Calculations on W2O2Cl3F3 (Pm) with r²SCAN+rVV10 (remark: doubtful: the cell and its end members may not have kept one structure) yield an energy relative to the composition-weighted average of WOF₃ and WOCl₃ in their Cmcm forms of -36.86 meV atom⁻¹.